DFT results

the wet-etch step in which water cleaves the Hf-O bond of HfF3-OSi(OH)3 (cluster model of Hf silicate) (3 further explicit waters, in pure water, hydrolysis) was studied in LC-ωPBE-D3(BJ)/SMD//B3LYP-D4 (remark: this method missed its lab check; includes the metal's uptake of water; the metal may hold too few waters; forms with a further bridge, which can be much lower, were left out), where its Gibbs energy of the activated complex for hafnium–oxygen bond rupture minus that of the isolated reactants at 25 °C equals -23.3 kJ mol⁻¹.
Within LC-ωPBE-D3(BJ)/SMD//B3LYP-D4, the aqueous cleavage of the Hf-O bond of Hf(OH)3-OY(OH)2(H2O) (a cluster model of doped or mixed HfO2) by water (3 further explicit waters, in pure water, hydrolysis) (remark: this method missed its lab check; includes the metal's uptake of water; the metal may hold too few waters; forms with a further bridge, which can be much lower, were left out) is found to have a Gibbs energy of the activated complex for hafnium–oxygen bond rupture minus that of the isolated reactants at 25 °C of -62.8 kJ mol⁻¹ and a Gibbs free energy of the product complex relative to the separated reactants at 25 °C of -80.9 kJ mol⁻¹.
the aqueous cleavage of the Ga-O bond of Ga(OH)2(H2O)-OSn(OH)3 (a cluster model of an oxide of In, Ga, Zn or Sn, such as IGZO or ITO) by acid hydrolysis with H3O⁺ (3 further explicit waters, etchant at 1 mol/L, hydrolysis) was studied in ωB97M-V/SMD//B3LYP-D4 (remark: this method missed its lab check; includes the metal's uptake of water; the metal may hold too few waters; forms with a further bridge, which can be much lower, were left out), where its relative free energy of the transition state with respect to the separated reactants, Ga-O scission and H transfer at 25 °C equals -32.9 kJ mol⁻¹ and its Gibbs free energy of the product complex relative to the separated reactants at 25 °C equals -55.6 kJ mol⁻¹.